Computed values

Task: estimate the rev-vdW-DF2//r2SCAN+rVV10 result for the reaction O-H* + O-Hf(C5H5)(NMe2)2* → (O)2Hf(C5H5)(NMe2)* + HNMe2 (later ligand exchange; following O-H* + HfCp(NMe2)3 → O-Hf(C5H5)(NMe2)2* + HNMe2; the grafted Hf is bonded to one O and one OH of the surface) on hydroxylated hexagonal La2O3(0001), with 10.0 OH per nm² (1.20 nm² cell) (remark: r2SCAN+rVV10 missed its lab check on barriers).
Answer: activation energy 0.21 eV, E_a,rev (from adsorbed products) 0.40 eV and overall kinetic barrier for reaction and desorption (largest cumulative climb between any state and a later one) 0.52 eV

Task: estimate the RPBE//r2SCAN+rVV10 result for the etch step (*O)3SiF + H2(g) → (*O)2SiHF + *OH (H2 breaking the Si-O back bond) on SiO2 (amorphous, OH surface density 4.1/nm²) (fourfold-coordinated Si, initially 1.58 Å from F and 1.60/1.61/1.63 Å from its O neighbors, 1.63 Å bond dissociates, 1.45 nm² simulation cell) (remark: r2SCAN+rVV10 missed its lab check on barriers; one patch of a glass that a learned potential made; one site of one small amorphous model; the reference surface relaxed to a lower form; the surface is metastable, as it has a lower form).
Answer: energy barrier from the adsorbed reactants to the transition state 2.43 eV, ΔE_TS vs. isolated reactants 2.44 eV and activation energy of the reverse reaction 2.49 eV

Task: estimate the RPBE//r2SCAN+rVV10 result for the reaction Hf-N-H* + Ti(NMe2)4 → Hf-N-Ti(NMe2)3* + HNMe2 (next cycle's ligand exchange; following N-H* + HfCl4 → N-HfCl3* + HCl and then N-HfCl3* + NH3 → N-HfCl2(NH2)* + HCl and then N-HfCl2(NH2)* + NH3 → N-HfCl(NH2)2* + HCl and then N-HfCl(NH2)2* + NH3 → N-Hf(NH2)3* + HCl; the grafted Hf is bonded to one N and two NH2 of the surface) on (0001) surface of β-Si3N4 covered by 6.0 NH2 and 6.0 NH per nm² (1.50 nm² supercell) (remark: r2SCAN+rVV10 missed its lab check on barriers).
Answer: activation barrier from the adsorbed state 0.57 eV, energy of the transition state above the separated reactants 1.78 eV, E_a,rev (from adsorbed products) 0.88 eV and overall kinetic barrier for reaction and desorption (largest cumulative climb between any state and a later one) 1.78 eV

Q: What does r2SCAN+rVV10 give for the reaction SiH2(g) + H* → SiH3* (insertion in a surface bond) at a surface Si atom on H-covered Si(111) (1.15 nm² cell) (remark: not checked against measurements; no saddle was found)?
A: The energy barrier measured from the start of the path is 0.00 eV.

Q: What does HSE06-D3(BJ)//r2SCAN+rVV10 with a ωB97M-V cluster correction give for the reaction Ge2H6(g) → GeH3* + GeH3* (dissociative adsorption; GeH3 goes to the Si atom and GeH3 to the P atom) at the two atoms of one dimer (bare Si and bare P) on otherwise H-saturated Si(001)(2×1) (2.36 nm² supercell) (remark: r2SCAN+rVV10 missed its lab check on barriers)?
A: The activation barrier from the adsorbed state is 0.78 eV, the energy of the transition state above the separated reactants is 0.21 eV and the overall reaction barrier, maximum energy rise from any state to a subsequent state is 0.78 eV.

Q: What does rev-vdW-DF2//r2SCAN+rVV10 give for the reaction Cl* + H* → HCl(g) (recombinative desorption) at neighbouring atoms of two dimers in one row (Ge-Cl and Ge-H) on Ge(001)-2×1, otherwise covered with H, at −3.0% in-plane strain (2.41 nm² supercell) (remark: r2SCAN+rVV10 missed its lab check on barriers; a lower path may exist; the saddle may be that of another motion)?
A: The activation energy is 1.62 eV, the E_a,rev (from adsorbed products) is 0.02 eV and the overall kinetic barrier for reaction and desorption (largest cumulative climb between any state and a later one) is 1.90 eV.

Task: estimate the r2SCAN+rVV10 result for the reaction OH* + H* → O* + H2(g) (elimination from an adsorbed fragment; the group's H leaves with the other site's H) at two neighbouring top atoms (Ga-OH and Ga-H) on H-terminated GaN(0001) apart from the reaction site (θ(H) = 3/4, in-plane cell area 1.05 nm²) (remark: not checked against measurements; the surface rearranged as it relaxed).
Answer: activation energy 1.43 eV and E_a,rev (from adsorbed products) 0.29 eV

Task: estimate the rev-vdW-DF2//r2SCAN+rVV10 result for the reaction PH3(g) → PH2* + H* (dissociative adsorption) at the two atoms of one dimer (bare Si and bare Si) on clean Si0.5Ge0.5(001)-(2×1) surface, pseudomorphically strained to Si (−2.0% strain) (2.36 nm² supercell) (remark: r2SCAN+rVV10 missed its lab check on barriers; one random arrangement of the alloy).
Answer: activation barrier from the adsorbed state 0.87 eV, energy of the transition state above the separated reactants -0.31 eV and reverse reaction barrier 1.70 eV

Task: estimate the r2SCAN+rVV10 result for the reaction O-Zr(NMe2)3* + H2O → O-Zr(NMe2)2(OH)* + HNMe2 (co-reactant's ligand exchange; following O-H* + Zr(NMe2)4 → O-Zr(NMe2)3* + HNMe2; the grafted Zr is bonded to two O of the surface) on hydroxylated m-ZrO2(-111) with 4.5 bridging OH groups per nm² (1.33 nm² supercell) (remark: this method missed its lab check on barriers; a higher saddle may lie on the way; the barrier may be largely the molecule's release from another site).
Answer: activation barrier from the adsorbed state 1.21 eV, energy of the transition state above the separated reactants -0.03 eV and E_a,rev (from adsorbed products) 0.94 eV

Q: What does ωB97M-V//r2SCAN+rVV10 give for the reaction O-H* + SiMe3(OMe) → O-SiMe3* + MeOH (SiMe3(OMe) = methoxytrimethylsilane) on amorphous HfO2 with 6.7 OH per 100 Å² of surface (surface cell area 1.19 nm²) (remark: r2SCAN+rVV10 missed its lab check on barriers; one patch of a glass that a learned potential made)?
A: The E_a from the adsorbed state is 1.13 eV and the saddle-point energy relative to the isolated reactants is -0.29 eV.

Task: estimate the rev-vdW-DF2//r2SCAN+rVV10 result for the ligand transfer F* + Si(CH3)4 → CH3* + SiF(CH3)3, which hands CH3 to a top In atom (originally bonded to 6 F) on InF3(01-12) (1.17 nm² cell) (remark: r2SCAN+rVV10 missed its lab check on barriers; a lower path may exist).
Answer: intrinsic activation energy (relative to the adsorbed reactant) 0.75 eV, ΔE_TS (relative to the separated reactants) 0.42 eV, reverse activation barrier relative to the adsorbed products 1.51 eV and overall barrier height with desorption, max(E_j − E_i) for state j after state i 0.85 eV

Task: estimate the RPBE//r2SCAN+rVV10 result for the reaction RuCpEt(CO)2 → C9H9O2Ru* + H* (by C-H scission; RuCpEt(CO)2 = dicarbonyl(cyclopentadienyl)(ethyl)ruthenium) on bare W(110) surface (surface cell area 1.13 nm²) (remark: r2SCAN+rVV10 missed its lab check on barriers).
Answer: E_a from the adsorbed state 0.20 eV and saddle-point energy relative to the isolated reactants -1.14 eV

Task: estimate the r2SCAN+rVV10 result for the reaction Ru(dmbd)(CO)3 → Ru(dmbd)(CO)2* + CO* (Ru(dmbd)(CO)3 = tricarbonyl(2,3-dimethylbutadiene)ruthenium) on clean TiN(100) surface (surface cell area 1.16 nm²) (remark: this method missed its lab check on barriers).
Answer: E_a from the adsorbed state 0.80 eV and saddle-point energy relative to the isolated reactants -0.99 eV

Task: estimate the rev-vdW-DF2//r2SCAN+rVV10 result for the etch step *Sr + *OH + HF(g) + NH3(g) → *Sr-F + H2O(g) + NH3(g) (HF turning OH into H2O, with NH3 as the proton's relay, with its F going to Sr) on hydroxylated tetragonal SrTiO3(001), SrO-ended, with 3.3 OH that bridge two Sr and 3.3 lattice OH per nm² (1.21 nm² supercell) (remark: not checked against measurements; a barrierless path may exist; a higher saddle may lie on the way; the saddle covers only a later part of the step; the saddle may be that of another motion; the surface is metastable, as it has a lower form).
Answer: energy barrier from the start of the reaction path 0.03 eV, ΔE_TS (relative to the separated reactants) -1.54 eV and overall barrier height with desorption, max(E_j − E_i) for state j after state i 1.16 eV

Q: What does optB88-vdW//r2SCAN+rVV10 give for the reaction C8H17S* + H* → OctSH at a full inhibitor layer of 1-octanethiol (bound by OctSH + OH* → C8H17S* + H2O; 4.5 per nm²) on amorphous Al2O3 with 7.2 OH per 100 Å² of surface (surface cell area 1.11 nm²) (remark: r2SCAN+rVV10 missed its lab check on layers' densities and losses; one patch of a glass that a learned potential made; the saddle may be that of another motion; the slab has a lower form)?
A: The activation barrier is 1.15 eV.

Task: estimate the HSE06-D3(BJ)//r2SCAN+rVV10 result for the reaction H* + H* → H2(g) (recombinative desorption) at neighbouring atoms of two dimers in one row (Si-H and Si-H) on otherwise clean Si(001)-(2×1) with one Ga substituent in the nearest equivalent top site unbonded to the site (2.36 nm² supercell) (remark: r2SCAN+rVV10 missed its lab check on barriers; a bare dimer is flat rather than buckled in some state).
Answer: activation energy 2.21 eV and E_a,rev (from adsorbed products) 0.10 eV